{"formula": "Mg8Te7O", "sg": "P3m1, No. 156", "xc": "mBJ", "electron effective mass [electron masses]": 0.30}
{"formula": "Cd3Al2GaSb3Te3", "sg": "Cm", "xc": "PBEsol", "electron effective mass [electron masses]": 0.05}
{"formula": "barium titanium nitride (BaTiN2)", "sg": "P4/nmm, No. 129", "xc": "mTASK", "electron effective mass [electron masses]": 0.32}
{"formula": "BiSb3S4Se2", "sg": "Cm, No. 8", "xc": "r2SCAN+rVV10", "electron effective mass [electron masses]": 0.24}